We ran MS-B86bl on ordered ScIn0.5Al0.5 [P4/mmm] and found that its volume per atom is 21.2 A^3/atom.